Computed values

We ran PBE on Cd1 S2 Zn1 (R3m, rhombohedral) (under uniaxial strain of -2.4% in the [0001] direction) and found that its directional harmonic mean hole mass ⟨1/mh*⟩⁻¹ is 0.345 m_e.

When In1 O3 Sc1 (R32, rhombohedral) is calculated with PBEsol, the average volume per atom is 12.2 A^3/atom.

We ran PBEsol on Al1 In1 O3 (R3m, rhombohedral) and found that its bulk modulus K is 197 GPa.

We ran PBEsol on Ce1 Ga2 Ir2 (I4/mmm, tetragonal) and found that its E_form is -0.65 eV atom⁻¹.

We ran HSE06@PBE on Ba2 Cs1 I6 Rb1 (P4/mmm, tetragonal) (at 2 GPa) and found that its computed minimum direct band gap is 4.445 eV.

When Cd3 Mg1 Se4 (Amm2, orthorhombic) (under uniaxial strain of -1.5% in the [100] direction) is calculated with r2SCAN, the me* is 0.13 m_e.

We ran PBEsol on Co1 Mn1 Ni6 (P4/mmm, tetragonal) and found that its E_form is -0.03 eV atom⁻¹.

When C1 N1 Ni8 (Fm-3m, cubic) is calculated with PBE, the average volume per atom is 10.4 A^3/atom.